Formula & Space group & System & Functional & Remark & Energy per atom referenced to the P21/m structure [meV per atom] \\
\hline
caustic soda (NaOH) & Pbcm, #57 & - & r²SCAN+D4 & - & -9.95 \\
MoTe2 & Pa-3 & - & LDA & doubtful: it includes the strain energy of another functional's geometry & 404.8 \\
NiTi & I4/mmm & - & PET-OMat-S (machine-learned potential) & - & 27.95 \\
B2 W$_{0.5}$Mo$_{0.5}$ & - & - & MS2 & doubtful: it includes the strain energy of another functional's geometry & -8.68 \\
LiV$_{2}$O$_{4}$ & Fd$\bar{3}$m, #227 & Imma symmetry before relaxation & MACE-MPA-0 (machine-learned potential) & - & -55.86 \\